Within r²SCAN with half a core hole, an O atom (neighbours Zn at 1.93 Å (which has 4 O), Zn at 1.99 Å (4 O), Zn at 2.00 Å (4 O), Zn at 2.05 Å (4 O)) in amorphous In-Ga-Zn oxide (In:Ga:Zn = 1:1:4) (defect-free, quenched sample 6, 1 eV broadening, energy scale calibrated to ZnO's measured peak) (remark: such values missed their lab check; a learned potential made the glass) is found to have an onset of the O K-edge absorption (where the cross-section reaches 0.25 Mb) of 532.22 eV, a centroid of the O K-edge absorption (over 528 to 548 eV) of 538.80 eV, a peak energy of the O K-edge absorption (1st of 2 peaks) of 536.5 eV and a peak energy of the O K-edge absorption (2nd of 2 peaks) of 542.3 eV.
Within r²SCAN with half a core hole, an O atom (neighbours In at 2.14 Å (which has 5 O), In at 2.17 Å (6 O), In at 2.19 Å (5 O), In at 2.25 Å (5 O); 2.91 Å from the defect) at an O vacancy (charge +2; the missing O was bonded to 2 In and 2 Zn; nearest metals Zn at 2.0 Å, In at 2.2 Å, Zn at 2.3 Å, In at 2.4 Å and In at 3.6 Å) in amorphous indium zinc oxide with an atomic In:Zn ratio of 2:1 (spectral broadening 1 eV, measured ZnO peak used as the energy calibration standard) (remark: such values missed their lab check; a learned potential made the glass; includes a lasting rearrangement of the glass) is found to have an onset of the O K-edge absorption (where the cross-section reaches 0.25 Mb) of 531.42 eV, a centroid of the O K-edge absorption (over 528 to 548 eV) of 538.35 eV, a peak energy of the O K-edge absorption (1st of 3 peaks) of 533.2 eV, a peak energy of the O K-edge absorption (2nd of 3 peaks) of 536.2 eV and a peak energy of the O K-edge absorption (3rd of 3 peaks) of 540.4 eV.
An O atom (neighbours Ga at 1.85 Å (which has 4 O), Zn at 1.90 Å (4 O), In at 2.17 Å (6 O)) in amorphous In-Ga-Zn oxide (In:Ga:Zn = 3:2:1) (defect-free, quenched sample 4, 1 eV broadening, energy scale calibrated to ZnO's measured peak) was studied in r²SCAN with a full core hole (remark: such values missed their lab check; a learned potential made the glass), where its onset of the O K-edge absorption (where the cross-section reaches 0.25 Mb) equals 531.88 eV, its centroid of the O K-edge absorption (over 528 to 548 eV) equals 538.62 eV, its peak energy of the O K-edge absorption (1st of 2 peaks) equals 533.3 eV and its peak energy of the O K-edge absorption (2nd of 2 peaks) equals 537.3 eV.
An O atom (neighbours In at 2.17 Å (which has 6 O), In at 2.18 Å (6 O), In at 2.29 Å (6 O), In at 2.37 Å (6 O)) in In2O3 (amorphous) (sample 5, generated by quenching, no defect introduced, smeared by 1 eV, energy axis anchored to the peak position measured for ZnO) was studied in r²SCAN with a full core hole (remark: such values missed their lab check; a learned potential made the glass), where its onset of the O K-edge absorption (where the cross-section reaches 0.25 Mb) equals 531.06 eV, its centroid of the O K-edge absorption (over 528 to 548 eV) equals 538.07 eV, its peak energy of the O K-edge absorption (1st of 2 peaks) equals 532.9 eV and its peak energy of the O K-edge absorption (2nd of 2 peaks) equals 537.7 eV.
An O atom (of a hydroxyl; neighbours Ga at 1.85 Å (which has 4 O), In at 2.16 Å (5 O); H at 0.990 Å; 0.99 Å from the defect) at interstitial H (charge +1; as a hydroxyl; nearest metals Ga at 2.4 Å, Ga at 2.6 Å, In at 2.8 Å, Zn at 3.1 Å and In at 3.3 Å) in amorphous In-Ga-Zn oxide (In:Ga:Zn = 1:1:2) (1 eV broadening, energy scale calibrated to ZnO's measured peak) was studied in r²SCAN with a full core hole (remark: such values missed their lab check; a learned potential made the glass), where its onset of the O K-edge absorption (where the cross-section reaches 0.25 Mb) equals 533.68 eV, its centroid of the O K-edge absorption (over 528 to 548 eV) equals 539.45 eV, its peak energy of the O K-edge absorption (1st of 2 peaks) equals 535.2 eV and its peak energy of the O K-edge absorption (2nd of 2 peaks) equals 538.9 eV.
The O atom (of those within 4 Å) whose 1s level changes most at an O vacancy (charge 0) in In-Ga-Zn oxide (amorphous, 1:3:6 metal atomic ratio) was studied in r²SCAN with a full core hole (remark: such values missed their lab check; a learned potential made the glass; some sites may ionize in a larger cell; some sites include a lasting rearrangement of the glass), where its onset of the O K-edge absorption (where the cross-section reaches 0.25 Mb, with 1 eV broadening, calibrated to ZnO's measured peak, mean over the 9 sites where it's bonded to 1 Ga and 3 Zn) equals 532.09 eV, its onset of the O K-edge absorption (where the cross-section reaches 0.25 Mb, with 1 eV broadening, calibrated to ZnO's measured peak, mean over the 5 sites where it's bonded to 1 In, 1 Ga and 2 Zn) equals 531.98 eV, its onset of the O K-edge absorption (where the cross-section reaches 0.25 Mb, with 1 eV broadening, calibrated to ZnO's measured peak, mean over the 3 sites where it's bonded to 1 In and 3 Zn) equals 531.68 eV, its centroid of the O K-edge absorption (over 528 to 548 eV, with 1 eV broadening, calibrated to ZnO's measured peak, mean over 33 sites) equals 538.61 eV, its centroid of the O K-edge absorption (over 528 to 548 eV, with 1 eV broadening, calibrated to ZnO's measured peak, lowest of 33 sites) equals 538.16 eV and its centroid of the O K-edge absorption (over 528 to 548 eV, with 1 eV broadening, calibrated to ZnO's measured peak, highest of 33 sites) equals 539.28 eV.
Within LAK with a full core hole on r²SCAN geometries, a random O atom in amorphous gallium zinc oxide with an atomic Ga:Zn ratio of 2:1 (no defects) (remark: such values missed their lab check; a learned potential made the glass) is found to have an onset of the O K-edge absorption (where the cross-section reaches 0.25 Mb, with 1 eV broadening, calibrated to ZnO's measured peak, mean over the 18 sites where it's bonded to 3 Ga) of 532.97 eV, an onset of the O K-edge absorption (where the cross-section reaches 0.25 Mb, with 1 eV broadening, calibrated to ZnO's measured peak, mean over the 7 sites where it's bonded to 1 Ga and 2 Zn) of 531.94 eV, an onset of the O K-edge absorption (where the cross-section reaches 0.25 Mb, with 1 eV broadening, calibrated to ZnO's measured peak, mean over the 4 sites where it's bonded to 1 Ga and 3 Zn) of 532.53 eV, a centroid of the O K-edge absorption (over 528 to 548 eV, with 1 eV broadening, calibrated to ZnO's measured peak, mean over 64 sites) of 538.72 eV, a centroid of the O K-edge absorption (over 528 to 548 eV, with 1 eV broadening, calibrated to ZnO's measured peak, lowest of 64 sites) of 538.29 eV and a centroid of the O K-edge absorption (over 528 to 548 eV, with 1 eV broadening, calibrated to ZnO's measured peak, highest of 64 sites) of 539.23 eV.
An O atom (neighbours Ga at 1.82 Å (which has 4 O), In at 2.17 Å (5 O), Ga at 2.17 Å (5 O), In at 2.29 Å (6 O)) in amorphous indium gallium oxide with an atomic In:Ga ratio of 1:2 (sample 6, generated by quenching, no defect introduced, smeared by 1 eV, energy axis anchored to the peak position measured for ZnO) was studied in LAK with a full core hole on r²SCAN geometries (remark: such values missed their lab check; a learned potential made the glass), where its onset of the O K-edge absorption (where the cross-section reaches 0.25 Mb) equals 532.12 eV, its centroid of the O K-edge absorption (over 528 to 548 eV) equals 538.57 eV, its peak energy of the O K-edge absorption (1st of 2 peaks) equals 533.9 eV and its peak energy of the O K-edge absorption (2nd of 2 peaks) equals 537.9 eV.
Within r²SCAN with half a core hole, an O atom (neighbours Ga at 1.81 Å (which has 4 O), Ga at 1.82 Å (4 O), In at 2.13 Å (6 O)) in amorphous indium gallium oxide with an atomic In:Ga ratio of 1:5 (sample 4, generated by quenching, no defect introduced, smeared by 1 eV, energy axis anchored to the peak position measured for ZnO) (remark: such values missed their lab check; a learned potential made the glass) is found to have an onset of the O K-edge absorption (where the cross-section reaches 0.25 Mb) of 533.06 eV, a centroid of the O K-edge absorption (over 528 to 548 eV) of 539.42 eV, a peak energy of the O K-edge absorption (1st of 2 peaks) of 534.9 eV and a peak energy of the O K-edge absorption (2nd of 2 peaks) of 539.5 eV.
An O atom (neighbours Ga at 1.83 Å (which has 4 O), Ga at 1.83 Å (4 O), Ga at 2.08 Å (5 O)) in amorphous Ga-Zn oxide (Ga:Zn = 1:2) (defect-free, quenched sample 1, 1 eV broadening, energy scale calibrated to ZnO's measured peak) was studied in r²SCAN with a full core hole (remark: such values missed their lab check; a learned potential made the glass), where its onset of the O K-edge absorption (where the cross-section reaches 0.25 Mb) equals 532.54 eV, its centroid of the O K-edge absorption (over 528 to 548 eV) equals 538.73 eV, its peak energy of the O K-edge absorption (1st of 4 peaks) equals 534.8 eV, its peak energy of the O K-edge absorption (2nd of 4 peaks) equals 538.6 eV, its peak energy of the O K-edge absorption (3rd of 4 peaks) equals 541.8 eV and its peak energy of the O K-edge absorption (4th of 4 peaks) equals 545.7 eV.
Within r²SCAN with half a core hole, an O atom (neighbours Ga at 1.84 Å (which has 4 O), Zn at 1.90 Å (4 O), Zn at 1.94 Å (4 O)) in amorphous gallium zinc oxide with an atomic Ga:Zn ratio of 1:1 (sample 8, generated by quenching, no defect introduced, smeared by 1 eV, energy axis anchored to the peak position measured for ZnO) (remark: such values missed their lab check; a learned potential made the glass) is found to have an onset of the O K-edge absorption (where the cross-section reaches 0.25 Mb) of 532.19 eV, a centroid of the O K-edge absorption (over 528 to 548 eV) of 538.94 eV, a peak energy of the O K-edge absorption (1st of 2 peaks) of 536.6 eV and a peak energy of the O K-edge absorption (2nd of 2 peaks) of 543.1 eV.
An O atom (neighbours Zn at 1.92 Å (which has 4 O), Zn at 1.94 Å (4 O), Zn at 2.04 Å (4 O), Zn at 2.11 Å (5 O)) in amorphous indium zinc oxide with an atomic In:Zn ratio of 1:5 (sample 5, generated by quenching, no defect introduced, smeared by 1 eV, energy axis anchored to the peak position measured for ZnO) was studied in r²SCAN with half a core hole (remark: such values missed their lab check; a learned potential made the glass), where its onset of the O K-edge absorption (where the cross-section reaches 0.25 Mb) equals 531.90 eV, its centroid of the O K-edge absorption (over 528 to 548 eV) equals 538.84 eV, its peak energy of the O K-edge absorption (1st of 3 peaks) equals 534.2 eV, its peak energy of the O K-edge absorption (2nd of 3 peaks) equals 537.0 eV and its peak energy of the O K-edge absorption (3rd of 3 peaks) equals 545.3 eV.
An O atom (neighbours Zn at 1.99 Å (which has 4 O), In at 2.15 Å (5 O), In at 2.15 Å (5 O), In at 2.17 Å (6 O); 2.56 Å from the defect) at an O vacancy (charge 0; the missing O was bonded to 4 In; nearest metals In at 1.8 Å, In at 2.1 Å, In at 2.4 Å, In at 2.6 Å and In at 3.8 Å) in In-Ga-Zn oxide (amorphous, 3:1:1 metal atomic ratio) (spectral broadening 1 eV, measured ZnO peak used as the energy calibration standard) was studied in LAK with a full core hole on r²SCAN geometries (remark: such values missed their lab check; a learned potential made the glass), where its onset of the O K-edge absorption (where the cross-section reaches 0.25 Mb) equals 531.41 eV, its centroid of the O K-edge absorption (over 528 to 548 eV) equals 538.38 eV, its peak energy of the O K-edge absorption (1st of 2 peaks) equals 534.7 eV and its peak energy of the O K-edge absorption (2nd of 2 peaks) equals 537.7 eV.
An O atom (neighbours Ga at 1.84 Å (which has 5 O), Ga at 1.87 Å (4 O)) in In-Ga-Zn oxide (amorphous, 2:3:1 metal atomic ratio) (sample 5, generated by quenching, no defect introduced, smeared by 1 eV, energy axis anchored to the peak position measured for ZnO) was studied in r²SCAN with half a core hole (remark: such values missed their lab check; a learned potential made the glass), where its onset of the O K-edge absorption (where the cross-section reaches 0.25 Mb) equals 532.06 eV, its centroid of the O K-edge absorption (over 528 to 548 eV) equals 538.60 eV, its peak energy of the O K-edge absorption (1st of 3 peaks) equals 534.8 eV, its peak energy of the O K-edge absorption (2nd of 3 peaks) equals 541.9 eV and its peak energy of the O K-edge absorption (3rd of 3 peaks) equals 544.3 eV.
An O atom (neighbours Ga at 1.85 Å (which has 4 O), Ga at 1.85 Å (4 O), Zn at 1.99 Å (5 O)) in amorphous Ga-Zn oxide (Ga:Zn = 5:1) (defect-free, quenched sample 6, 1 eV broadening, energy scale calibrated to ZnO's measured peak) was studied in r²SCAN with a full core hole (remark: such values missed their lab check; a learned potential made the glass), where its onset of the O K-edge absorption (where the cross-section reaches 0.25 Mb) equals 532.75 eV, its centroid of the O K-edge absorption (over 528 to 548 eV) equals 538.84 eV, its peak energy of the O K-edge absorption (1st of 3 peaks) equals 534.3 eV, its peak energy of the O K-edge absorption (2nd of 3 peaks) equals 538.3 eV and its peak energy of the O K-edge absorption (3rd of 3 peaks) equals 544.6 eV.
Within LAK with a full core hole on r²SCAN geometries, an O atom (neighbours Ga at 1.82 Å (which has 4 O), Zn at 1.94 Å (4 O), Zn at 1.96 Å (4 O)) in reduced-density amorphous InGaZnO4 (ρ = 5.24 g cm⁻³) (sample 7, generated by quenching, no defect introduced, smeared by 1 eV, energy axis anchored to the peak position measured for ZnO) (remark: such values missed their lab check; a learned potential made the glass) is found to have an onset of the O K-edge absorption (where the cross-section reaches 0.25 Mb) of 532.05 eV, a centroid of the O K-edge absorption (over 528 to 548 eV) of 538.47 eV, a peak energy of the O K-edge absorption (1st of 3 peaks) of 535.5 eV, a peak energy of the O K-edge absorption (2nd of 3 peaks) of 537.9 eV and a peak energy of the O K-edge absorption (3rd of 3 peaks) of 545.6 eV.
Within r²SCAN with half a core hole, an O atom (neighbours In at 2.07 Å (which has 6 O), In at 2.09 Å (6 O), In at 2.19 Å (6 O)) in amorphous indium gallium oxide with an atomic In:Ga ratio of 3:1 (sample 8, generated by quenching, no defect introduced, smeared by 1 eV, energy axis anchored to the peak position measured for ZnO) (remark: such values missed their lab check; a learned potential made the glass) is found to have an onset of the O K-edge absorption (where the cross-section reaches 0.25 Mb) of 530.73 eV, a centroid of the O K-edge absorption (over 528 to 548 eV) of 538.43 eV, a peak energy of the O K-edge absorption (1st of 4 peaks) of 533.1 eV, a peak energy of the O K-edge absorption (2nd of 4 peaks) of 538.2 eV, a peak energy of the O K-edge absorption (3rd of 4 peaks) of 544.3 eV and a peak energy of the O K-edge absorption (4th of 4 peaks) of 546.0 eV.
An O atom (neighbours In at 2.16 Å (which has 5 O), In at 2.19 Å (6 O), In at 2.25 Å (6 O), In at 2.26 Å (6 O)) in In-Ga-Zn oxide (amorphous, 5:1:6 metal atomic ratio) (sample 6, generated by quenching, no defect introduced, smeared by 1 eV, energy axis anchored to the peak position measured for ZnO) was studied in r²SCAN with a full core hole (remark: such values missed their lab check; a learned potential made the glass), where its onset of the O K-edge absorption (where the cross-section reaches 0.25 Mb) equals 531.90 eV, its centroid of the O K-edge absorption (over 528 to 548 eV) equals 537.77 eV, its peak energy of the O K-edge absorption (1st of 2 peaks) equals 534.1 eV and its peak energy of the O K-edge absorption (2nd of 2 peaks) equals 536.9 eV.
Within LAK with a full core hole on r²SCAN geometries, the O atom (of those within 4 Å) whose 1s level changes most at an O vacancy (charge +2) in amorphous indium zinc oxide with an atomic In:Zn ratio of 1:2 (remark: such values missed their lab check; a learned potential made the glass; some sites aren't minima in HSE06; some sites include a lasting rearrangement of the glass) is found to have an onset of the O K-edge absorption (where the cross-section reaches 0.25 Mb, with 1 eV broadening, calibrated to ZnO's measured peak, mean over the 10 sites where it's bonded to 1 In and 3 Zn) of 531.54 eV, an onset of the O K-edge absorption (where the cross-section reaches 0.25 Mb, with 1 eV broadening, calibrated to ZnO's measured peak, mean over the 5 sites where it's bonded to 4 Zn) of 531.60 eV, a centroid of the O K-edge absorption (over 528 to 548 eV, with 1 eV broadening, calibrated to ZnO's measured peak, mean over 31 sites) of 538.32 eV, a centroid of the O K-edge absorption (over 528 to 548 eV, with 1 eV broadening, calibrated to ZnO's measured peak, lowest of 31 sites) of 537.62 eV, a centroid of the O K-edge absorption (over 528 to 548 eV, with 1 eV broadening, calibrated to ZnO's measured peak, highest of 31 sites) of 538.83 eV and a scatter (1σ) of the centroid of the O K-edge absorption (over 31 sites) of 0.23 eV.
Within r²SCAN with a full core hole, an O atom (neighbours Zn at 2.02 Å (which has 4 O), In at 2.05 Å (5 O), In at 2.12 Å (6 O)) in In-Ga-Zn oxide (amorphous, 10:1:1 metal atomic ratio) (sample 6, generated by quenching, no defect introduced, smeared by 1 eV, energy axis anchored to the peak position measured for ZnO) (remark: such values missed their lab check; a learned potential made the glass) is found to have an onset of the O K-edge absorption (where the cross-section reaches 0.25 Mb) of 531.22 eV, a centroid of the O K-edge absorption (over 528 to 548 eV) of 538.40 eV, a peak energy of the O K-edge absorption (1st of 3 peaks) of 532.9 eV, a peak energy of the O K-edge absorption (2nd of 3 peaks) of 536.8 eV and a peak energy of the O K-edge absorption (3rd of 3 peaks) of 540.3 eV.
Within r²SCAN with half a core hole, an O atom (neighbours Ga at 1.96 Å (which has 5 O), Zn at 2.04 Å (5 O), In at 2.11 Å (6 O), Ga at 2.16 Å (5 O)) in amorphous In-Ga-Zn oxide (In:Ga:Zn = 1:3:2) (defect-free, quenched sample 8, 1 eV broadening, energy scale calibrated to ZnO's measured peak) (remark: such values missed their lab check; a learned potential made the glass) is found to have an onset of the O K-edge absorption (where the cross-section reaches 0.25 Mb) of 531.73 eV, a centroid of the O K-edge absorption (over 528 to 548 eV) of 539.20 eV, a peak energy of the O K-edge absorption (1st of 4 peaks) of 534.2 eV, a peak energy of the O K-edge absorption (2nd of 4 peaks) of 539.8 eV, a peak energy of the O K-edge absorption (3rd of 4 peaks) of 542.7 eV and a peak energy of the O K-edge absorption (4th of 4 peaks) of 546.1 eV.
Within r²SCAN with a full core hole, the mean spectrum of 8 random O atoms in amorphous In-Ga-Zn oxide (In:Ga:Zn = 1:4:1) (defect-free, quenched sample 3, 1 eV broadening, energy scale calibrated to ZnO's measured peak) (remark: such values missed their lab check; a learned potential made the glass) is found to have an onset of the O K-edge absorption (where the cross-section reaches 0.25 Mb) of 532.32 eV, a centroid of the O K-edge absorption (over 528 to 548 eV) of 538.77 eV, a peak energy of the O K-edge absorption (1st of 2 peaks) of 535.4 eV and a peak energy of the O K-edge absorption (2nd of 2 peaks) of 538.5 eV.
Within r²SCAN with half a core hole, an O atom (neighbours Ga at 1.83 Å (which has 4 O), Zn at 2.00 Å (4 O), Zn at 2.01 Å (4 O), Zn at 2.30 Å (5 O)) in amorphous gallium zinc oxide with an atomic Ga:Zn ratio of 1:5 (sample 1, generated by quenching, no defect introduced, smeared by 1 eV, energy axis anchored to the peak position measured for ZnO) (remark: such values missed their lab check; a learned potential made the glass) is found to have an onset of the O K-edge absorption (where the cross-section reaches 0.25 Mb) of 532.14 eV, a centroid of the O K-edge absorption (over 528 to 548 eV) of 538.72 eV, a peak energy of the O K-edge absorption (1st of 2 peaks) of 536.6 eV and a peak energy of the O K-edge absorption (2nd of 2 peaks) of 539.8 eV.
An O atom (neighbours Zn at 2.05 Å (which has 4 O), In at 2.09 Å (6 O), In at 2.09 Å (6 O), In at 2.19 Å (6 O)) in amorphous In-Zn oxide (In:Zn = 5:1) (defect-free, quenched sample 2, 1 eV broadening, energy scale calibrated to ZnO's measured peak) was studied in r²SCAN with a full core hole (remark: such values missed their lab check; a learned potential made the glass), where its onset of the O K-edge absorption (where the cross-section reaches 0.25 Mb) equals 531.70 eV, its centroid of the O K-edge absorption (over 528 to 548 eV) equals 538.81 eV, its peak energy of the O K-edge absorption (1st of 3 peaks) equals 533.0 eV, its peak energy of the O K-edge absorption (2nd of 3 peaks) equals 536.6 eV and its peak energy of the O K-edge absorption (3rd of 3 peaks) equals 541.0 eV.